Calculated properties

r²SCAN predicts that Cs2H2S in C2/c has an average Cs-site bond length (18 nearest neighbors) of 3.729 Å.